Calculated properties

AlGaO3 (space group R3c)
functional: GLLB-SC
CBM effective mass: 0.38 m₀

Ca2ZrTiO6 (space group Fm-3m), in the unit cell of Sr2ZrTiO6
functional: DFT-PBE
CBM effective mass: 0.63 m₀

MgZnSe2 (space group Cm)
functional: DFT (LDA)
CBM effective mass: 0.13 m₀

Ga2AlN3 (space group Cm), +3% uniaxial strain along [100], other dimensions held
functional: DFT-PBE
CBM effective mass: 0.19 m₀

Bi2S3, two-dimensional (2D) nanosheet
functional: DFT-PBEsol
CBM effective mass: 0.26 m₀

Cu2InAlO4 (space group C2/m)
functional: DFT-PBE
CBM effective mass: 0.53 m₀

CdZn3Te4 (space group P3m1)
functional: optB88-vdW
CBM effective mass: 0.06 m₀

Ge3Si3N8 (space group R3), +0.5% (0001) biaxial strain
functional: DFT-PBE
CBM effective mass: 0.33 m₀

HfSiC2 (space group P63mc)
functional: GLLB-SC
CBM effective mass: 0.44 m₀

Li2PtH4 (space group I4/mmm)
functional: DFT (LDA)
CBM effective mass: 0.34 m₀

ZrSiO4 (space group P21/c)
functional: DFT (r2SCAN)
CBM effective mass: 1.03 m₀

Na2GeO3 (space group Cmc21), -3% biaxial strain in the (001) plane
functional: GLLB-SC
CBM effective mass: 0.55 m₀